First-principles data

PBEsol gives HfPdAgAl in F-43m (on the lattice of HfPdAgIn) a D(E) averaged from about 0.2 eV below to about 0.2 eV above EF of 0.423 states/eV per atom, a Fermi-surface average of vF of 5.181 10⁵ m/s, an isotropically averaged Drude plasma energy of 4.213 eV and a mean ρ0 × λ over crystal directions of 15.57 10⁻¹⁶ Ω m².
HISS predicts that MnGaSi in I4/mmm (-2% biaxial strain in the (001) plane) has a D(E) averaged from about 0.2 eV below to about 0.2 eV above EF of 0.172 states/eV per atom, an energy difference ΔE with respect to the unstrained lattice of 13.00 meV atom⁻¹ and an average in-plane stress (tensile positive) of -8.283 GPa.
PBEsol predicts that Ti2InN in R-3m has a D(E) averaged from about 0.2 eV below to about 0.2 eV above EF of 0.681 states/eV per atom, a Fermi-surface average of vF of 2.452 10⁵ m/s, an isotropically averaged Drude plasma energy of 3.319 eV, an intraband plasma frequency ωp (E ∥ c) of 3.466 eV and an out-of-plane (c-axis) ρλ product of 14.79 10⁻¹⁶ Ω m².
r2SCAN gives TiAl5 in C2/m a D(E) averaged from about 0.2 eV below to about 0.2 eV above EF of 0.630 states/eV per atom.
HSE06 predicts that LuTa2Ru3 in P4/mmm has a D(E) averaged from about 0.2 eV below to about 0.2 eV above EF of 0.590 states/eV per atom.
HSE12s gives ZrPdIn in P63/mmc a D(E) averaged from about 0.2 eV below to about 0.2 eV above EF of 0.488 states/eV per atom.
HSE06+D3(BJ) gives ZrMoS4 in Pm (+3% biaxial strain in the (001) plane, other dimensions held) a D(E) averaged from about 0.2 eV below to about 0.2 eV above EF of 0.196 states/eV per atom, an energy difference ΔE with respect to the unstrained lattice of 24.07 meV atom⁻¹ and an average in-plane stress (tensile positive) of 6.657 GPa.
r2SCAN gives MgHgS2 in I41/amd a D(E) averaged from about 0.2 eV below to about 0.2 eV above EF of 0.137 states/eV per atom.